PbS2 (space group I4/mcm) by DFT-LDA (remark: doubtful: it includes the strain energy of another functional's geometry) → formation energy -0.41 eV atom⁻¹
CrGa (space group P2₁3) by r²SCAN (remark: not the ground state; doubtful) → formation energy 0.38 eV atom⁻¹
CoGe (space group P6₃/mmc), starting from the P63/mmc structure by DFT-LDA (remark: doubtful: it includes the strain energy of another functional's geometry) → formation energy -0.27 eV atom⁻¹
La2CoNiC (space group P4/mmm) by GGA-PBEsol → formation energy -0.15 eV atom⁻¹
Y₂Zr₂O₇ (space group C2/m) by MACE-MPA-0 (machine-learned potential) → formation energy -3.56 eV atom⁻¹ [measured: Y2Zr2O7 (Fm-3m): formation enthalpy -985.18 kcal/mol (298 K)]
Hf₃PdCoAuAl₃ (space group P6̄) by BEEF-vdW → formation energy -0.57 eV atom⁻¹
TiFeAs (space group P-62m) by r²SCAN (remark: doubtful: a missing or small moment may come from starting with too little spin, or none) → formation energy -0.56 eV atom⁻¹
SrO₄ (space group C2/c) by optB86b-vdW (remark: doubtful: it includes the strain energy of another functional's geometry) → formation energy -1.29 eV atom⁻¹
SrRh₂S₆ (space group P3̄1m) by GGA-PBEsol → formation energy -0.61 eV atom⁻¹
MoReS4 (space group Pmmn) by DFT-LDA (remark: doubtful: it includes the strain energy of another functional's geometry) → formation energy -0.78 eV atom⁻¹
Na₂MnF₆ (space group P3̄1m), moments aligned ferromagnetically by RPA@r2SCAN → formation energy -2.74 eV atom⁻¹
Pb₃Cd₂Te₅ (space group R3̄m) by r²SCAN → formation energy -0.46 eV atom⁻¹